Calculated properties

Calculations on the (101) Ni1 Pd1 Sn4 surface in P4/mmm, tetragonal (film 11.0 angstroms in thickness) with GGA-PBEsol yield a density of states N(E) averaged over approximately EF ± 0.2 eV of 0.503 states/eV per atom.
With HSE06+BSE, we obtain for the (101) surface of Li6S2Se in I4/mmm (4.0 Å film) a ground-state direct-exciton binding energy of 1.703 eV and an excitation energy of the lowest-lying bright excitonic state of 2.324 eV.
Calculations on Ga4 In4 P5 Sb2 Si1 in Cm, monoclinic (near pair) with optPBE-vdW (remark: doubtful) yield a binding energy Eb of the defect pair (negative for attraction) of -0.379 eV.
With HSE, we obtain for a Nb atom occupying a Mo lattice site in Hg2 Mo2 O7 in P2/c, monoclinic (substitution level 1/8) a theoretical energy separation between the highest filled and lowest empty states of 0.000 eV.
Calculations on a neutral Ti vacancy (site 1 of 2) in Ti6NbMoC4 in R3m (24-atom cell, from the pure elements) with HSE (remark: doubtful: it includes the strain energy of another functional's geometry) yield a defect formation enthalpy ΔHf of 4.28 eV.
With r²SCAN+SOC, we obtain for an As atom occupying a Sb lattice site in Ga2 Hf5 Sb1 in Fmmm, orthorhombic (substitution level 1/4) a density of states N(E) averaged over approximately EF ± 0.4 eV of 0.923 states/eV per atom.
With GAM, we obtain for Si4 Ti1 V1 in C2/m, monoclinic (remark: doubtful: it includes the strain energy of another functional's geometry) a formation energy from the elements of -0.86 eV per atom.
Calculations on an In atom occupying a Sn lattice site in ilmenite-type CdSnO3 (substitution level 1/8) with r²SCAN yield a lattice parameter a of 5.493 Å, a c-axis lattice parameter of 14.97 Å, an average distance from the dopant site to its 6 nearest neighbors of 2.168 Å and a volume change per atom of 0.286 %.
Calculations on Pd11 Sn4 Ta1 in Ama2, orthorhombic (two solute atoms far from each other) with r²SCAN yield a shortest Ta···Ta pair distance d_min of 5.005 Å.
With TASK, we obtain for As2 Ba1 Cr1 Ni1 in I-4m2, tetragonal (remark: doubtful) a density of states N(E) averaged over approximately EF ± 0.4 eV of 0.386 states/eV per atom, an electron spin polarization in an energy window around EF of 91.64 % and a largest single-site spin moment (m_max) of 3.231 μB.
With r²SCAN, we obtain for Ag1 Cu2 Fr3 Sb2 in C2/m, monoclinic a CBM effective mass of 0.36 m₀.
Calculations on Ti in P6/mmm, hexagonal with DFT-LDA yield a density of states N(E) averaged over approximately EF ± 0.4 eV of 1.249 states/eV per atom.
Calculations on ordered Cd2Sn0.5Ge0.5O4 in C2/m, monoclinic with r²SCAN yield a lattice parameter a of 11.28 Å, a unit cell dimension b of 6.332 Å and a c-axis lattice parameter of 6.268 Å.
Calculations on a Si atom occupying a Mn lattice site in Cu3Au-type MnPt3 (substitution level 1/8) with r²SCAN yield a lattice parameter a of 3.905 Å, an average distance from the dopant site to its 12 nearest neighbors of 2.742 Å and a volume change per atom of -0.244 %.
With r²SCAN-L, we obtain for C2 Hf2 N5 Ti5 in P-1, triclinic a density of states N(E) averaged over approximately EF ± 0.4 eV of 0.333 states/eV per atom.
Calculations on Ge4 Ni1 Pt3 Ti4 in P-43m, cubic with HSE yield a mean atomic volume of 16.7 Å³/atom.
With r²SCAN-L, we obtain for a Mg atom occupying a Be lattice site in Be2 F8 K2 Sr1 in R-3m, rhombohedral (substitution level 1/8) (remark: doubtful: it includes the strain energy of another functional's geometry) an energy of substitution of 0.42 eV.
Calculations on a neutral missing In atom (site 1 of 3) in ordered In0.375Ga0.625P0.875As0.125 in Pmm2, orthorhombic (relative to the pure elements, supercell of 32 atoms) with GGA-PBEsol (remark: doubtful) yield a defect formation enthalpy ΔHf of 3.91 eV.
Calculations on the (11-20) In2 Mg7 surface in P-31m, trigonal (film 5.5 angstroms in thickness) with PBEsol+D3(BJ) (remark: doubtful: the cells may differ in a second way, such as a distortion that only some of them made, so their differences needn't come from the stated change) yield a vacuum work function of 3.84 eV.
With PET-OMat-S (machine-learned potential), we obtain for ordered Cs2Zn0.5Cd0.5SbH in Pm, monoclinic a speed of sound (shear waves, polycrystal) of 1.220 km/s and a θD from the mean sound velocity of 119.5 K.
Calculations on a Ga atom occupying a Pb lattice site (site 2 of 2) in Ac1 Fe1 O6 Pb2 in R3, rhombohedral (substitution level 1/6) with r²SCAN (remark: doubtful: the moment doesn't fit the electron count, so bands are partly filled on this k-mesh) yield a M_tot per cell of 14.12 μB and a largest single-site spin moment (m_max) of 3.991 μB.
With PET-OMAD-S (machine-learned potential), we obtain for Sc2Hf2BiAs in Imma an isotropic shear modulus μ (Hill approximation) of 30.07 GPa, a VRH-averaged elastic modulus E of 81.27 GPa, a highest Γ-point phonon frequency of the simulation cell of 234.2 cm⁻¹, a ΔH_mix relative to ScHfBi (P4/nmm) and ScHfAs (P4/nmm) of 44.63 meV per atom, a ν (Hill average) of 0.351 and a polycrystalline longitudinal elastic wave velocity vl of 3.732 km/s.
With HSE, we obtain for C4 Ta2 Ti1 W1 in I-4m2, tetragonal a density of states N(E) averaged over approximately EF ± 0.2 eV of 0.286 states/eV per atom.
Calculations on the (001) Au1 Sb1 Sn1 surface in Pbca, orthorhombic (film 13.1 angstroms in thickness) with GGA-PBEsol yield a surface energy σ of 0.59 J/m^2.